Mg3Ga2O6 (space group R3m), neutral Mg vacancy (site 1 of 3), 33-atom cell by HLE17 => M$_{tot}$ per cell 2 μB, largest on-site spin moment 0.621 μB
rhombohedral Na$_{2}$PbMnBr$_{6}$ (space group R3), neutral Br vacancy defect (Vac$_\text{Br}$) (site 2 of 2), 30-atom host supercell by GGA-PBEsol => M$_{tot}$ per cell 14 μB, largest on-site spin moment 4.442 μB
rhombohedral Ca$_{3}$CoMnO$_{6}$ (space group R-3c), neutral O vacancy defect (Vac$_\text{O}$), 44-atom host supercell by r2SCAN+rVV10 => M$_{tot}$ per cell 24 μB, largest on-site spin moment 3.067 μB
CoAlCl6, neutral Co vacancy in a sheet, 32-atom cell by GGA-PBEsol => M$_{tot}$ per cell 3 μB, largest on-site spin moment 0.308 μB
orthorhombic Mg$_{3}$V$_{2}$O$_{8}$ (space group Cmce), Br at the O position (Br$_\text{O}$) (site 1 of 3), on 1 of 16 sublattice sites by r²SCAN => M$_{tot}$ per cell 1 μB, largest on-site spin moment 0.747 μB
MgLa2TiO6 (space group C2/m), F substituting for O (5-fold site), 1 in 18 by GGA-PBEsol => M$_{tot}$ per cell 1 μB, largest on-site spin moment 0.213 μB
RuAgF6 (space group P-31c), Fe substituting for Ru, 1 in 6 by GGA-PBEsol => M$_{tot}$ per cell 18 μB, largest on-site spin moment 2.423 μB
monoclinic La$_{2}$ZnPtO$_{6}$ (space group C2/m), Al at the Zn position (Al$_\text{Zn}$), on 1 of 4 sublattice sites by WC (remark: doubtful: the moment doesn't fit the electron count, so bands are partly filled on this k-mesh) => M$_{tot}$ per cell 0.775 μB, largest on-site spin moment 0.209 μB
tetragonal CaZrFe$_{4}$Si$_{4}$ (space group P4/mmm), neutral Si vacancy defect (Vac$_\text{Si}$) (4-fold site), 40-atom host supercell by GGA-PBEsol (remark: doubtful) => M$_{tot}$ per cell 3.111 μB
HfSn3S6Se2 (space group C2/m), As substituting for S (next to 3 Sn), 1 in 12 by N12 => M$_{tot}$ per cell 0.990 μB, largest on-site spin moment 0.210 μB
monoclinic Li$_{3}$LuBr$_{6}$ (space group C2), neutral Lu vacancy defect (Vac$_\text{Lu}$), 50-atom host supercell by TASK => M$_{tot}$ per cell 1.001 μB, largest on-site spin moment 0.197 μB
monoclinic Al$_{5}$NAs$_{4}$ (space group Cm), neutral Al vacancy defect (Vac$_\text{Al}$) (site 1 of 5), 30-atom host supercell by r²SCAN => M$_{tot}$ per cell 1 μB, largest on-site spin moment 0.309 μB
triclinic TeI$_{4}$ (space group P-1), neutral I vacancy defect (Vac$_\text{I}$) (site 4 of 4), 30-atom host supercell by r2SCAN+D3(BJ) => M$_{tot}$ per cell 1 μB, largest on-site spin moment 0.305 μB
orthorhombic Hg$_{5}$O$_{4}$Br$_{2}$ (space group Ibam), neutral Br on the Hg site (Br$_\text{Hg}$) (site 3 of 3), 44-atom host supercell by SCAN+rVV10 => M$_{tot}$ per cell 1 μB, largest on-site spin moment 0.321 μB
layered LiCrO2 (space group R-3m), N substituting for O, 1 in 14 by GGA-PBEsol (remark: not the ground state) => M$_{tot}$ per cell 20 μB, largest on-site spin moment 2.273 μB
monoclinic Ga$_{5}$Al$_{3}$P$_{2}$As$_{6}$ (space group Pm), neutral P vacancy defect (Vac$_\text{P}$) (next to 2 Al and 2 Ga), 32-atom host supercell by GGA-PBEsol (remark: doubtful) => M$_{tot}$ per cell 0.333 μB, largest on-site spin moment 0.033 μB
hexagonal La$_{2}$O$_{3}$ (space group P-3m1), Si at the O position (Si$_\text{O}$) (6-fold site), on 1 of 18 sublattice sites by GGA-PBEsol => M$_{tot}$ per cell 2 μB, largest on-site spin moment 0.454 μB
Na4MgSi2Se6 (space group C2), neutral Se-on-Na antisite (site 1 of 4), 26-atom cell by r²SCAN => M$_{tot}$ per cell 1 μB, largest on-site spin moment 0.490 μB
orthorhombic CaB4O7 (space group No. 31), Zn-for-B substitution (site 2 of 2), 1 in every 16 substituted by r²SCAN => M$_{tot}$ per cell 1 μB, largest on-site spin moment 0.245 μB
trigonal KInW$_{2}$O$_{8}$ (space group P-3m1), neutral K self-interstitial (K$_\text{i}$), 36-atom host supercell by LDA (remark: doubtful) => M$_{tot}$ per cell 0.479 μB, largest on-site spin moment 0.040 μB
cubic Cs$_{2}$LiTlCl$_{6}$ (space group Fm-3m), neutral Cs vacancy defect (Vac$_\text{Cs}$), 30-atom host supercell by LDA (remark: doubtful) => M$_{tot}$ per cell 0.320 μB, largest on-site spin moment 0.054 μB
6R-TaSe2 (space group R3m), Cr substituting for Ta (site 1 of 2), 1 in 8 by HSE (remark: doubtful: the k-mesh, or the interpolation on it, may be too coarse) => M$_{tot}$ per cell 2.93 μB
rhombohedral Ga$_{4}$BP$_{5}$ (space group R3m), neutral B vacancy defect (Vac$_\text{B}$), 40-atom host supercell by GGA-PBEsol (remark: doubtful: the moment doesn't fit the electron count, so bands are partly filled on this k-mesh) => M$_{tot}$ per cell 0.555 μB, largest on-site spin moment 0.066 μB
marrite (AgPbAsS$_{3}$), Cl at the S position (Cl$_\text{S}$) (3-fold site), on 1 of 12 sublattice sites by GGA-PBEsol (remark: doubtful) => M$_{tot}$ per cell 0.500 μB, largest on-site spin moment 0.112 μB